crystal; symmetry; functional; remark; result
Pm-3m HoHg(100) on P4/mbm RbAlF4(001); -; r²SCAN+rVV10 with HSE06 band edges; "this method failed a lab check: a barrier's change between two metals on one substrate; 4f levels left out"; "E_c − E_F at the interface 5.73 eV; E_F − E_v at the interface 3.93 eV"
TiO₂(100) [P4₂/mnm] with a face-centered cubic Pt(111) overlayer; -; r²SCAN+rVV10; this method failed a lab check: work of separation; interface separation energy 0.762 J m⁻²
cubic ZnS(110) with a tetragonal BAsO₄(100) overlayer; -; r²SCAN+rVV10; -; "interface separation energy 0.344 J m⁻²; minimum distance across the interface d_min 2.03 Å; interface dipole Δ 0.674 eV"
Fm-3m HoAs(100) on Fm-3m Pt(100), fit 4; -; r²SCAN+rVV10; -; "interface separation energy 3.21 J m⁻²; minimum distance across the interface d_min 2.72 Å; work function of HoAs minus that of Pt -1.82 eV"
Pbcn AlTaO4(010) on I-42d CuGaS2(101); -; r²SCAN+rVV10; -; "interface separation energy 0.606 J m⁻²; minimum distance across the interface d_min 1.99 Å; interface dipole Δ -1.07 eV"
P-3m1 Er2O2Se(0001) on R-3m RbTbSe2(11-20), fit 4; -; r²SCAN+rVV10 with HSE06 band edges; 4f levels left out; "VBM of Er₂O₂Se relative to RbTbSe₂ 0.125 eV; CBM of Er₂O₂Se relative to RbTbSe₂ 0.560 eV"
orthorhombic CaTi₂O₄(001) with an orthorhombic V₃B₄(001) overlayer; -; r²SCAN+rVV10; -; "interface separation energy 3.36 J m⁻²; minimum distance across the interface d_min 1.90 Å; work function of V₃B₄ minus that of CaTi₂O₄ 1.21 eV"
monoclinic TaON(100) with a cubic HfO₂(110) overlayer; -; r²SCAN+rVV10; -; "interface separation energy 1.60 J m⁻²; minimum distance across the interface d_min 1.82 Å; interface dipole Δ -0.820 eV"
R-3 La4Ti3O12(10-14) on I41/amd TiO2(112); -; r²SCAN+rVV10 with HSE06 band edges; -; "VBM of La₄Ti₃O₁₂ relative to TiO₂ 0.0599 eV; CBM of La₄Ti₃O₁₂ relative to TiO₂ 0.963 eV"
barium palladium oxide Ba₂PdO₃; Immm, No. 71; DFT (r2SCAN); -; formation enthalpy -2.20 eV/atom
chalcopyrite MgGeAs₂(110) with a face-centered cubic Au(110) overlayer; -; r²SCAN+rVV10; this method failed a lab check: work of separation; interface separation energy 1.48 J m⁻²
I4/mmm In(101) on Fm-3m ErAs(100); -; r²SCAN+rVV10; -; "interface separation energy 0.889 J m⁻²; minimum distance across the interface d_min 2.83 Å; work function of In minus that of ErAs -0.120 eV"
hexagonal BN(0001)/trigonal SrMg₂Bi₂(0001) junction, fit 2; -; r²SCAN+rVV10 with HSE06 band edges; -; "VBM of BN relative to SrMg₂Bi₂ -3.70 eV; CBM of BN relative to SrMg₂Bi₂ 1.25 eV"
Zr(0001) on YF3(001) (β-YF3 structure); -; r²SCAN+rVV10; -; interface spacing 1.83 Å
trigonal PtSe₂(0001) with a tetragonal TiH₂(101) overlayer; -; r²SCAN+rVV10; -; "interface separation energy 0.836 J m⁻²; minimum distance across the interface d_min 2.43 Å; work function of TiH₂ minus that of PtSe₂ -0.785 eV"
Cmcm Nb2B3(010) on I-42d SiO2(110); -; r²SCAN+rVV10 with HSE06 band edges; this method failed a lab check: a barrier's change between two metals on one substrate; "E_c − E_F at the interface 3.21 eV; E_F − E_v at the interface 4.62 eV"
Pnma TiB(210) on Im-3m W(100); -; r²SCAN+rVV10; -; "interface separation energy 6.19 J m⁻²; minimum distance across the interface d_min 2.10 Å; work function of TiB minus that of W -0.159 eV"
GeSn (Sn fraction 0.125)–SiSn (Sn fraction 0.09375) heterointerface, pseudomorphic on Ge₀.₉Sn₀.₁(001); -; HSE06 + spin-orbit coupling; -; "VBM of Ge₀.₈₇₅Sn₀.₁₂₅ relative to Si₀.₉₀₆₂₅Sn₀.₀₉₃₇₅ 0.459 eV; computed band gap of Ge₀.₈₇₅Sn₀.₁₂₅ 0.280 eV; computed band gap of Si₀.₉₀₆₂₅Sn₀.₀₉₃₇₅ 0.307 eV"
Si0.53125Ge0.375Sn0.09375/Si0.46875Ge0.40625Sn0.125 on Ge(110); -; HSE06 + spin-orbit coupling; -; "CBM of Si₀.₄₆₈₇₅Ge₀.₄₀₆₂₅Sn₀.₁₂₅ relative to Si₀.₅₃₁₂₅Ge₀.₃₇₅Sn₀.₀₉₃₇₅ 0.0305 eV; VBM of Si₀.₅₃₁₂₅Ge₀.₃₇₅Sn₀.₀₉₃₇₅ relative to Si₀.₄₆₈₇₅Ge₀.₄₀₆₂₅Sn₀.₁₂₅ -0.0770 eV; computed band gap of Si₀.₅₃₁₂₅Ge₀.₃₇₅Sn₀.₀₉₃₇₅ 0.835 eV; computed band gap of Si₀.₄₆₈₇₅Ge₀.₄₀₆₂₅Sn₀.₁₂₅ 0.789 eV"
trigonal SrZn₂P₂(0001) with a rhombohedral Sb₂Te₃(0001) overlayer, fit 2; -; r²SCAN+rVV10; -; "interface separation energy 0.396 J m⁻²; minimum distance across the interface d_min 2.96 Å; interface dipole Δ -0.440 eV"
Au(111)/CaTiO₃(001); -; r²SCAN+rVV10; this method failed a lab check: a work of adhesion's change between two substrates; "work of interfacial separation per unit area 0.720 J m⁻²; work of adhesion (limited to the metal's work of cohesion) 0.721 J m⁻²; contact angle (CA) 114 degrees"
chalcopyrite CuBS₂(103) with a rhombohedral RbNdSe₂(0001) overlayer; -; r²SCAN+rVV10; -; "interface separation energy 0.275 J m⁻²; minimum distance across the interface d_min 3.26 Å; interface dipole Δ -2.60 eV"
SrHfO₃–KNb₀.₅Sb₀.₅O₃ heterointerface, pseudomorphic on KNbO₃(001); -; a dielectric-dependent hybrid + spin-orbit coupling; this method failed a lab check: barrier for electrons; CBM of KNb₀.₅Sb₀.₅O₃ relative to SrHfO₃ -1.93 eV
a-Al₀.₅Dy₀.₅O₁.₂₉N₀.₁₄/GaN interface; -; DFT (r2SCAN); a learned potential made the glass; "gate insulator density ρ_ins 5.98 g/cm^3; gate dielectric optical permittivity ε_opt 3.46"
Re on AlSb(001); -; r²SCAN with HSE06 band edges; "this method failed a lab check: a barrier's change between two contacts on one III–V crystal; this method failed a lab check: a barrier's change between two nitrides or other such compounds on Si or Ge"; "E_c − E_F at the interface 1.01 eV; E_F − E_v at the interface 0.559 eV"
orthorhombic SrZrO₃(001)/cubic BAs(110) junction; -; r²SCAN+rVV10 with HSE06 band edges; -; "VBM of SrZrO₃ relative to BAs -4.21 eV; CBM of SrZrO₃ relative to BAs -0.664 eV"
P4mm PbTiO3(100) on F-43m GaAs(100), fit 2; -; r²SCAN+rVV10; -; "interface separation energy 1.25 J m⁻²; minimum distance across the interface d_min 1.88 Å; interface dipole Δ -0.431 eV"
P21/m ZrSe3(001) on Cmcm Ta3N5(001); -; r²SCAN+rVV10 with HSE06 band edges; -; "VBM of ZrSe₃ relative to Ta₃N₅ -0.208 eV; CBM of ZrSe₃ relative to Ta₃N₅ -1.50 eV"
cubic GeTe(110)/orthorhombic LaYO₃(100) junction; -; r²SCAN+rVV10 with HSE06 band edges; -; "VBM of GeTe relative to LaYO₃ 3.74 eV; CBM of GeTe relative to LaYO₃ -2.33 eV"
P4/nmm SnO(001) on F-43m BP(110); -; r²SCAN+rVV10; -; "interface separation energy 0.816 J m⁻²; minimum distance across the interface d_min 2.32 Å; interface dipole Δ -1.55 eV"
Imm2 Cu2SnTe3(101) on Fm-3m Ir(111); -; r²SCAN+rVV10; -; "interface separation energy 2.37 J m⁻²; minimum distance across the interface d_min 2.58 Å; work function of Cu₂SnTe₃ minus that of Ir -1.41 eV"
AuBi on amorphous SiO2; -; DFT (r2SCAN); a learned potential made the glass; "effective workfunction Φ_eff 4.01 eV; work function of the separated electrode 4.05 eV; unrelaxed work of adhesion 0.041 J m⁻²"